clean cubic TaN(100) in a distorted geometry, surface Ta atom (bonded to 5 N, and to Cl of the adsorbate; 0.6 Å below the adsorbate-free surface's top heavy atom; one of 4 alike) beside reacted SnCl4 (split into Cl2Sn (on Ta) and 2 × Cl (on Ta)), coverage 0.65 per nm²
functional: RPBE ΔSCF on r2SCAN+rVV10 geometries
remark: its lab check passed, but had no case like this; the thin slab distorts; the surface is metastable, as it has a lower form; the slab is probably too thin, so it may be 0.4 eV off; other products may be lower
Ta 4f7/2 BE shift from the substrate signal: -0.01 eV